First-principles data

W_Rh substitutional defect 0.8 Å beneath the Si-terminated MnP-type RhSi(011) surface, axes b < a < c by RPBE on rescaled rev-vdW-DF2 geometries (remark: the same calculation in rev-vdW-DF2 missed its lab check on pure metals) → substitution energy (W taken from solid W, Rh returned to solid Rh) 2.88 eV, segregation energy (from the like site 3.3 Å deep, negative if this site is favored) 0.48 eV
sphalerite (ZnS), H–vacancy complex (H_i–V_S), in its lowest form at each charge by DD-r2SCAN (remark: not checked against measurements) → relaxation volume (charge +1, Fermi level at the valence band top) 1.9 Å³, relaxation volume (charge +1, Fermi level at the conduction band bottom) 11.8 Å³, slope of the formation energy with tensile biaxial strain in the (001) plane (charge +1, Fermi level at the valence band top, minimum over orientations) -25 meV/%, slope of the formation energy with tensile biaxial strain in the (001) plane (charge +1, Fermi level at the valence band top, maximum over orientations) 28 meV/%, slope of the formation energy with tensile strain under uniaxial stress along [110] (charge +1, Fermi level at the valence band top, minimum over orientations) -18 meV/%, slope of the formation energy with tensile strain under uniaxial stress along [110] (charge +1, Fermi level at the valence band top, maximum over orientations) 46 meV/%
bare RuAl(110), surface Ru atom (bonded to 6 Al and 4 Ru, and to O of the adsorbate; 0.1 Å above the adsorbate-free surface's top heavy atom; one of 2 alike) beside reacted W(CO)6 (split into C4O4W (on Al and Ru) and 2 × CO (on Ru)), coverage 1.00 per nm² by RPBE ΔSCF on r2SCAN+rVV10 geometries (remark: its lab check passed, but had no case like this; other products may be lower) → core-level Ru 3d5/2 binding-energy shift (relative to the substrate's own line) -0.01 eV
bare W(110) versus amorphous SiO2 with 4.1 OH per nm², initial uptake of HfI4 after the inhibitor 3-hexyne (100 Pa; a layer with a one-molecule gap in each cell wherever it stays), precursor at 10 Pa by transition-state theory on optB88-vdW//r2SCAN+rVV10 (no better than guessing on published processes) (remark: r2SCAN+rVV10 missed its lab check on sticking probabilities; first steps on ideal surfaces, not a film's selectivity; one patch of a glass that a learned potential made; the limits are for a further step that takes 1 s or no time; the reference surface relaxed to a lower form; the slab has a lower form; this approach missed its lab check on selectivity; uptake on W(110) may be too high) → lower limit of log10 of the uptake rate on W(110) over that on SiO2 (350 °C) -3.2, upper limit of log10 of the uptake rate on W(110) over that on SiO2 (350 °C) 0.0